r2SCAN meta-GGA run on hexagonal Li-Nb-Pd compound LiNbPd6 (#194) finished: net spin moment = 0.00 μ_B/atom
DFT (PBE) run on tetragonal yttrium bismuth selenide YBiSe (#129) finished: net spin moment = 0.00 μ_B/atom